{"formula": "gas-phase reaction SiH2(CO) → SiH2 + CO", "xc": "ωB97M(2)//PBE0-D3(BJ)", "remark": "not checked against measurements", "BDE at 298 K [kJ mol⁻¹]": 97.1}
{"formula": "gas-phase reaction GeI2 → GeI + I", "xc": "CCSD(T)//PBE0-D3(BJ)", "remark": "spin-orbit coupling is treated only roughly", "BDE at 298 K [kJ mol⁻¹]": 251.8}
{"formula": "gas-phase reaction GaH2Me → GaH2 + Me", "xc": "r²SCAN-D4//PBE0-D3(BJ)", "remark": "not checked against measurements", "BDE at 298 K [kJ mol⁻¹]": 294.3}
{"formula": "gas-phase reaction Hf(OMe)3(OiPr) → Hf(OMe)2(OiPr) + OMe", "xc": "ωB97M-V//PBE0-D3(BJ)", "remark": "not checked against measurements", "BDE at 298 K [kJ mol⁻¹]": 483.3, "Gibbs free energy of reaction at 298 K and 1 bar [kJ mol⁻¹]": 428, "Gibbs free energy of reaction at 500 K and 1 bar [kJ mol⁻¹]": 386, "Gibbs free energy of reaction at 700 K and 1 bar [kJ mol⁻¹]": 345}
{"formula": "gas-phase reaction CuMe → Cu + Me", "xc": "ωB97M-V//PBE0-D3(BJ)", "BDE at 298 K [kJ mol⁻¹]": 243.4, "Gibbs free energy of reaction at 298 K and 1 bar [kJ mol⁻¹]": 209, "Gibbs free energy of reaction at 500 K and 1 bar [kJ mol⁻¹]": 185, "Gibbs free energy of reaction at 700 K and 1 bar [kJ mol⁻¹]": 161}
{"formula": "gas-phase reaction AsCl → As + Cl", "xc": "r²SCAN-D4//PBE0-D3(BJ)", "BDE at 298 K [kJ mol⁻¹]": 320.6}
{"formula": "gas-phase reaction WOBr4 → WBr4 + O", "xc": "ωB97M-V//PBE0-D3(BJ)", "remark": "not checked against measurements; unsure, as CCSD(T) disagrees", "BDE at 298 K [kJ mol⁻¹]": 539.0, "Gibbs free energy of reaction at 298 K and 1 bar [kJ mol⁻¹]": 495, "Gibbs free energy of reaction at 500 K and 1 bar [kJ mol⁻¹]": 467, "Gibbs free energy of reaction at 700 K and 1 bar [kJ mol⁻¹]": 440}
{"formula": "gas-phase reaction ZrCpCl3 → ZrCpCl2 + Cl", "xc": "r²SCAN-D4//PBE0-D3(BJ)", "remark": "not checked against measurements", "BDE at 298 K [kJ mol⁻¹]": 462.3}
{"formula": "gas-phase reaction GeF4(AsH3) → GeF4 + AsH3", "xc": "r²SCAN-D4//PBE0-D3(BJ)", "remark": "not checked against measurements; a ligand is only loosely held", "BDE at 298 K [kJ mol⁻¹]": 6.8}
{"formula": "gas-phase reaction TaOCl3 → TaOCl2 + Cl", "xc": "CCSD(T)//PBE0-D3(BJ)", "BDE at 298 K [kJ mol⁻¹]": 464.7}
{"formula": "gas-phase reaction AuMe3(NCMe) → AuMe3 + MeCN", "case": "NCMe: acetonitrile", "xc": "r²SCAN-D4//PBE0-D3(BJ)", "remark": "this method missed its lab check", "BDE at 298 K [kJ mol⁻¹]": 86.5}
{"formula": "the gas-phase reaction IrCp(C4H6) → IrCp + butadiene", "case": "C4H6: butadiene", "xc": "r²SCAN-D4//PBE0-D3(BJ)", "remark": "not checked against measurements", "BDE at 298 K [kJ mol⁻¹]": 450.4}
{"formula": "the gas-phase reaction SCl2 → SCl + Cl", "xc": "PBE0-D3(BJ)", "remark": "not checked against measurements", "BDE at 298 K [kJ mol⁻¹]": 255.7, "ΔS_rxn at 298 K and 1 bar [J/(mol K)]": 120}
{"formula": "gas-phase reaction ZnMe(OSiH3) → ZnMe + OSiH3", "xc": "r²SCAN-D4//PBE0-D3(BJ)", "remark": "not checked against measurements", "BDE at 298 K [kJ mol⁻¹]": 434.7}
{"formula": "gas-phase reaction TaCl4(OMe) → TaCl3(OMe) + Cl", "xc": "ωB97M(2)//PBE0-D3(BJ)", "BDE at 298 K [kJ mol⁻¹]": 382.3}
{"formula": "the gas-phase reaction MgCp(NEt2) → MgCp + NEt2", "xc": "r²SCAN-D4//PBE0-D3(BJ)", "remark": "not checked against measurements", "BDE at 298 K [kJ mol⁻¹]": 269.2}
{"formula": "gas-phase reaction W(CO)5(NH3) → W(CO)4(NH3) + CO", "xc": "ωB97M(2)//PBE0-D3(BJ)", "remark": "this method missed its lab check", "BDE at 298 K [kJ mol⁻¹]": 177.5}
{"formula": "the gas-phase reaction SiF3(OMe) → SiF2(OMe) + F", "xc": "CCSD(T)//PBE0-D3(BJ)", "BDE at 298 K [kJ mol⁻¹]": 688.0}
{"formula": "the gas-phase reaction Sn(NEtMe)4 → Sn(NEtMe)3 + NEtMe", "xc": "ωB97M(2)//PBE0-D3(BJ)", "remark": "not checked against measurements", "BDE at 298 K [kJ mol⁻¹]": 248.0}
{"formula": "gas-phase reaction Sn(iPr)(NMe2)3 → Sn(NMe2)3 + iPr", "xc": "r²SCAN-D4//PBE0-D3(BJ)", "BDE at 298 K [kJ mol⁻¹]": 174.9}
{"formula": "the gas-phase reaction SiH3Br → SiH3 + Br", "xc": "ωB97M(2)//PBE0-D3(BJ)", "BDE at 298 K [kJ mol⁻¹]": 386.4}
{"formula": "gas-phase reaction Ir(hfac)(C2H4)2 → Ir(C2H4)2 + hfac", "case": "hfac: hexafluoroacetylacetonato", "xc": "ωB97M-V//PBE0-D3(BJ)", "remark": "not checked against measurements", "BDE at 298 K [kJ mol⁻¹]": 382.4, "Gibbs free energy of reaction at 298 K and 1 bar [kJ mol⁻¹]": 315, "Gibbs free energy of reaction at 500 K and 1 bar [kJ mol⁻¹]": 267, "Gibbs free energy of reaction at 700 K and 1 bar [kJ mol⁻¹]": 219}
{"formula": "gas-phase reaction SeMe(NMe2) → SeMe + NMe2", "xc": "ωB97M(2)//PBE0-D3(BJ)", "remark": "not checked against measurements", "BDE at 298 K [kJ mol⁻¹]": 210.4}
{"formula": "gas-phase reaction GeF4(NHMe2) → GeF4 + HNMe2", "xc": "ωB97M-V//PBE0-D3(BJ)", "remark": "not checked against measurements", "BDE at 298 K [kJ mol⁻¹]": 94.5, "Gibbs free energy of reaction at 298 K and 1 bar [kJ mol⁻¹]": 46, "Gibbs free energy of reaction at 500 K and 1 bar [kJ mol⁻¹]": 13, "Gibbs free energy of reaction at 700 K and 1 bar [kJ mol⁻¹]": -20}